Simulation summary

Calculations on the gas-phase dissociative ionization e⁻ + SiF(NCO) → SiF⁺ + NCO + 2 e⁻ with ωB97M-V//ωB97X-D3(BJ) (remark: not checked against measurements) yield a thermodynamic threshold energy at 0 K of 12.13 eV.

Calculations on the gas-phase reaction Sn(iPr)(NMe2)3 → SnH(NMe2)3 + propene with CCSD(T)//PBE0-D3(BJ) (remark: not checked against measurements) yield a 298 K reaction enthalpy of 103.6 kJ mol⁻¹.

With G0W0@r2SCAN + r2SCAN relaxation energies, we obtain for a Gd substitutional on Si in low quartz (silicon dioxide) (remark: a charge may not be stable; an unsure finite-size correction; the carriers may be the host's own; the host's gap may be too narrow; the carriers probably lie mostly on the host's atoms; not converged with the cell's size; not checked against measurements; 4f levels left out) an ε(+3/+2) − Ev of 1.40 eV.

Calculations on an O atom (neighbours Ga at 1.87 Å (which has 4 O), In at 2.07 Å (5 O), In at 2.13 Å (4 O); 3.26 Å from the defect) at an O vacancy (charge 0; the missing O was bonded to 2 In and 1 Ga; nearest metals In at 1.9 Å, In at 1.9 Å, Ga at 3.0 Å, In at 3.1 Å and Ga at 3.5 Å) in am-InGaZnO4 (broadening of 1 eV, energy axis shifted so the ZnO peak matches experiment) with LAK with a full core hole on r2SCAN geometries (remark: such values missed their lab check; a learned potential made the glass) yield an O K-edge onset energy (σ = 0.25 Mb) of 531.25 eV, a spectral centroid Ec of the oxygen K-edge absorption in the range 528 to 548 eV of 538.72 eV, an E_peak (O K-edge XAS, peak 1 of 3) of 535.4 eV, an energy of the 2nd of 3 peaks in the O K-edge XANES of 539.7 eV and an O K-edge photoabsorption peak location (no. 3 of 3) of 543.2 eV.

With DFT-r2SCAN, we obtain for an O atom (bonded to 3 Ga; to 3 Ga and 1 Zn without the defect; 3.89 Å from the defect) at an O vacancy (charge +2; the missing O was bonded to 1 Ga and 3 Zn; nearest metals Ga at 2.1 Å, Zn at 2.2 Å, Zn at 2.2 Å, Zn at 2.2 Å and Ga at 3.0 Å) in Ga-Zn-O in the amorphous phase (Ga:Zn at. ratio 1:1) (remark: not checked against measurements; a learned potential made the glass; includes a lasting rearrangement of the glass; without the cell's charged background, about 0.2 eV higher per unit of positive charge; with the core hole its sign may differ) an initial-state O 1s binding energy relative to the average for oxygen in the defect-free film of 0.12 eV and a change in the atom's initial-state O 1s binding energy on introducing the defect of -0.23 eV.

With r2SCAN+rVV10//rev-vdW-DF2, we obtain for the reaction AlH(CH3CH(CH3)O)* → Al(CH3CH(CH3)O)* + H* on Al-terminated Al3Ti(110) (remark: this method puts whole depositions too far uphill) an energy change of the surface reaction, each species adsorbed on its own of 0.55 eV.

Calculations on a self-supporting film (orientation (100), thickness 0.77 nm) of iridium [Fm-3m] (thickness: 4 atomic layers, adsorbate: N (ordered, top side only), coverage: 6.7 atoms/nm²) with PBEsol on rescaled r2SCAN geometries yield a density of states at the Fermi energy per conductor atom of 0.991 states/(eV atom).

With rev-vdW-DF2, we obtain for the loss of one H atom from adsorbed CH2CH to the Al/Co-terminated CoAl(110) surface, leaving C2H2* and H* (remark: not checked against measurements) an energy change of the surface reaction, each species adsorbed on its own of -0.78 eV.

With PBEsol on rescaled r2SCAN geometries, we obtain for a free-standing 2.9 nm thick (100) film of CuAl2 [I4/mcm] (29 atomic layers, both faces Al-terminated and cut 1.09 Å above the next Al layer) (remark: not checked against measurements) an E − E_bulk per atom (0 K, μ of excess atoms set to that of metallic Al) of 0.081 eV atom⁻¹ and a 0 K surface excess energy per nominal area with a metallic Al reservoir for off-stoichiometric atoms of 1.30 J/m^2.

Calculations on AlH3 on Al-terminated Al3Ta(110) with detailed balance with unit sticking on RPBE//rev-vdW-DF2 (remark: the same calculation in rev-vdW-DF2 missed its lab check on binding energies) yield a log10 of the desorption rate constant in s⁻¹ at 200 °C of -1.3, a log10 of the desorption rate constant in s⁻¹ at 300 °C of 1.8 and a log10 of the desorption rate constant in s⁻¹ at 400 °C of 4.0.

Calculations on multilayer MoS2 with 5 layers in AbA-BaB-AbA-BaB-AbA registry (stacking sequence read from the bottom up, capital letters denote anions) with r2SCAN+rVV10 (remark: not checked against measurements) yield a change in average atomic-site electrostatic potential from layer 1 to layer 2 (numbered from the bottom up) of 7.5 mV, an upward e⁻ transfer (layer 1 → layer 2) of -0.07 ×10¹² cm⁻², a change in average atomic-site electrostatic potential from layer 2 to layer 3 (numbered from the bottom up) of 0.2 mV, an upward e⁻ transfer (layer 2 → layer 3) of 0.00 ×10¹² cm⁻², a change in average atomic-site electrostatic potential from layer 3 to layer 4 (numbered from the bottom up) of -0.2 mV and an upward e⁻ transfer (layer 3 → layer 4) of 0.00 ×10¹² cm⁻².

Calculations on substitutional Cd in diamond cubic silicon (charge 0, spin 1, about C3v symmetry, nucleus: Si with 4 Si at 2.31 to 2.36 Å, 2.31 Å from the atom with the most spin, mean of 3 alike) with DFT-HSE06 (remark: the ground state is unsure) yield a Voronoi spin population of the atom of 0.009 electrons, a site-projected net spin of s character (PAW sphere) of -0.001 electrons and a Nd↑ − Nd↓ in the atom's PAW sphere of 0.003 electrons.

With scalar-relativistic LDA, we obtain for a free pair of neutral boron and niobium atoms (CM-frame energies, classical scattering off the repulsive wall of the lowest electronic state found) (remark: not checked against measurements) a momentum transfer cross-section σmt at a collision energy of 100 eV of 2.32 Å², a momentum transfer cross-section σmt at a collision energy of 300 eV of 1.33 Å², a momentum transfer cross-section σmt at a collision energy of 1000 eV of 0.602 Å² and a momentum transfer cross-section σmt at a collision energy of 3000 eV of 0.255 Å².

Calculations on an O2 molecule at an interstitial site in amorphous InGaZnO with an In:Ga:Zn ratio of 4:2:3 (at a site beside a void where it rests at charge -1 as a superoxide ion, with O bonded to Zn at 2.10 Å, Zn at 2.17 Å, and O bonded to Zn at 2.05 Å, Zn at 2.48 Å, Fermi level at the conduction band minimum, against O2 gas) with HISS (remark: a learned potential made the glass; not checked against measurements, and a related check on crystals missed; without dispersion; one site in one model) yield a formation energy at charge -2 of -0.44 eV.

With DFT-r2SCAN, we obtain for an O vacancy with added NH near the interface of amorphous SiO2 on amorphous InGaZnO4 (6.4 Å into the amorphous InGaZnO4 from interface 1) (remark: one site in one model; a nearby site is lower; a lower state of another sort isn't counted; a lower structure may be missing; not checked against measurements) an energy needed to detach the bound NH as a free radical when the Fermi level lies at the conduction band minimum (CBM) of amorphous InGaZnO4 of 4.37 eV.

With r2SCAN-D4//ωB97X-D3(BJ), we obtain for the gas-phase dissociation SnMe2(OMe)2 → SnMe2(OMe) + OCH3 (remark: not checked against measurements) a dissociation energy at 0 K of 3.18 eV.